Calculated properties

Bi2NiNb4 (I4/mcm, No. 140) was studied in r2SCAN meta-GGA, where its interband ε2 (3 eV) equals 20 and its interband ε2 (5 eV) equals 12.
Within r2SCAN+U, MnBaF6 (R-3m, No. 166) is found to have an electron effective mass of 3.70 m_e.
Within r2SCAN+SOC, Zr2Pt2GaSb (I-42d) is found to have a valence spin splitting of 3 meV, a conduction spin splitting of 24 meV and a conduction spin splitting coefficient α of 0.30 eV Å.
Within r2SCAN meta-GGA, UY4As5 (I4/m, No. 87) is found to have a magnetisation of 0.12 T and a spin polarisation at Fermi level of 54 %.
Sn2Al3FeZr3 (P-62m, No. 189) was studied in r2SCAN meta-GGA (remark: metallic, and in good metals electrons carry most of the heat), where its bulk over shear modulus equals 1.74, its longitudinal sound speed equals 5.51 km/s, its transverse sound speed equals 3.14 km/s, its mean sound speed equals 3.49 km/s, its Debye temperature equals 389 K and its minimum lattice thermal conductivity equals 0.92 W/(m K).
Within r2SCAN+rVV10, ZnC2S2O6F6 (R-3, No. 148) is found to have an elastic constant (C15) of 0.6 GPa.
Sn6Nb6La (Immm, No. 71) was studied in r2SCAN meta-GGA, where its colour CIELAB (L*) equals 75, its colour CIELAB (a*) equals 2, its colour CIELAB (b*) equals 3 and its colour CIELAB (C*) equals 3.
Within r2SCAN meta-GGA, Al2Au2La (P4/nmm, No. 129) is found to have a states at the Fermi level of 0.54 per eV per atom.
Ga3V12As (Pmmm, No. 47) was studied in r2SCAN meta-GGA, where its mean Bader basin volume (V) equals 12.1 Å³, its mean Bader basin volume (Ga) equals 17.2 Å³ and its mean Bader basin volume (As) equals 18.7 Å³.
BiAm3O3 (C2/m) was studied in r2SCAN meta-GGA, where its mean Bader charge (Bi) equals -1.11 e, its mean Bader charge (Am) equals 1.71 e and its mean Bader charge (O) equals -1.34 e.
AcLa2Tl3Te6 (C2/m, No. 12) was studied in r2SCAN+rVV10, where its calculated least direct gap with spin-orbit coupling equals 1.70 eV.
Within r2SCAN+U, MnAsO4 (Pnc2, No. 30) is found to have an electron density of states mass of 6.8 m_e, an effective density of conduction states at 300 K of 4.5e+20 per cm³, a distance to the next conduction band of its spin of 0.94 eV, a hole mass of 6.2 m_e, a hole density of states mass of 4.4 m_e and an effective density of valence states at 300 K of 2.3e+20 per cm³.